Computed values

Y<sub>4</sub>BaS<sub>6</sub> (Cmcm) | r2SCAN meta-GGA | number of 5p electrons per barium atom in filled states: 6.0 | mean energy of the filled barium 5p states measured from the Fermi level: -14.06 eV | number of 4d electrons per yttrium atom in filled states: 2.0 | number of 3p electrons per sulfur atom in filled states: 4.8 | mean energy of the filled sulfur 3p states measured from the Fermi level: -4.53 eV
C<sub>16</sub>H<sub>24</sub>Br<sub>2</sub>O<sub>8</sub> (P-1) | r2SCAN+rVV10 | number of 2p electrons per carbon atom in filled states: 2.7 | mean energy of the filled carbon 2p states measured from the valence band edge: -5.33 eV | number of 1s electrons per hydrogen atom in filled states: 0.7 | mean energy of the filled hydrogen 1s states measured from the valence band edge: -5.46 eV | number of 2p electrons per oxygen atom in filled states: 4.6 | mean energy of the filled oxygen 2p states measured from the valence band edge: -4.70 eV
ScRuRh2B (P4/mmm) | r2SCAN meta-GGA | number of 2p electrons per boron atom in filled states: 2.4 | mean energy of the filled boron 2p states measured from the Fermi level: -4.44 eV
La<sub>4</sub>BBr<sub>5</sub> (C2/m) | r2SCAN+rVV10 | number of 5d electrons per lanthanum atom in filled states: 1.9 | mean energy of the filled lanthanum 5d states measured from the Fermi level: -2.58 eV | number of 4f electrons per lanthanum atom in filled states: 0.1 | mean energy of the filled lanthanum 4f states measured from the Fermi level: -2.62 eV | number of 2p electrons per boron atom in filled states: 2.4 | mean energy of the filled boron 2p states measured from the Fermi level: -0.97 eV
SrNi4Si4 (P42/nmc) | r2SCAN meta-GGA | number of 3d electrons per nickel atom in filled states: 8.9 | mean energy of the filled nickel 3d states measured from the Fermi level: -2.46 eV | number of 3p electrons per silicon atom in filled states: 3.1 | mean energy of the filled silicon 3p states measured from the Fermi level: -4.11 eV
Al<sub>20</sub>V<sub>2</sub>La (Fd-3m) | r2SCAN meta-GGA | number of 5d electrons per lanthanum atom in filled states: 2.7 | mean energy of the filled lanthanum 5d states measured from the Fermi level: -3.18 eV | number of 4f electrons per lanthanum atom in filled states: 0.3 | mean energy of the filled lanthanum 4f states measured from the Fermi level: -0.99 eV | number of 3d electrons per vanadium atom in filled states: 4.3 | mean energy of the filled vanadium 3d states measured from the Fermi level: -2.13 eV
Sr2Pd4CuGe3 (P-4m2) | r2SCAN meta-GGA | number of 4p electrons per germanium atom in filled states: 3.1 | mean energy of the filled germanium 4p states measured from the Fermi level: -3.01 eV
SnFeRh<sub>2</sub> (Fm-3m) | r2SCAN meta-GGA | number of 5p electrons per tin atom in filled states: 2.8 | mean energy of the filled tin 5p states measured from the Fermi level: -4.68 eV
AuBiGd<sub>2</sub>O<sub>6</sub> (P-1) | r2SCAN meta-GGA | number of 5d electrons per gadolinium atom in filled states: 1.2 | mean energy of the filled gadolinium 5d states measured from the valence band edge: -3.60 eV | number of 4f electrons per gadolinium atom in filled states: 7.1 | mean energy of the filled gadolinium 4f states measured from the valence band edge: -3.41 eV | number of 6s electrons per bismuth atom in filled states: 1.8 | mean energy of the filled bismuth 6s states measured from the valence band edge: -8.35 eV
MnZrTe3 (P21/m) | r2SCAN+rVV10 | number of 5p electrons per tellurium atom in filled states: 4.6 | mean energy of the filled tellurium 5p states measured from the valence band edge: -3.01 eV
C<sub>4</sub>H<sub>10</sub>N<sub>8</sub>O<sub>6</sub>Sr (P-1) | r2SCAN+rVV10 | number of 2p electrons per carbon atom in filled states: 2.2 | mean energy of the filled carbon 2p states measured from the valence band edge: -6.23 eV | number of 2p electrons per oxygen atom in filled states: 5.0 | mean energy of the filled oxygen 2p states measured from the valence band edge: -4.16 eV | number of 2p electrons per nitrogen atom in filled states: 3.2 | mean energy of the filled nitrogen 2p states measured from the valence band edge: -4.97 eV
YbCeSi<sub>2</sub>O<sub>7</sub> (C2) | r2SCAN+U | number of 4f electrons per ytterbium atom in filled states: 13.1 | mean energy of the filled ytterbium 4f states measured from the Fermi level: -1.69 eV | number of 3p electrons per silicon atom in filled states: 0.9 | mean energy of the filled silicon 3p states measured from the Fermi level: -6.15 eV | number of 2p electrons per oxygen atom in filled states: 5.0 | mean energy of the filled oxygen 2p states measured from the Fermi level: -4.49 eV